Calculated properties

compound & space group & method & result \\
\hline
ordered AlTe$_{0.25}$Se$_{0.5}$S$_{0.25}$ & P3m1, #156 & PBE+D3(BJ) & volume per atom 25.1 Å³ per atom \\
TiNb2CN2 & P3m1 & r²SCAN & DOS within ~0.2 eV of E$_{F}$ 0.435 states/eV per atom \\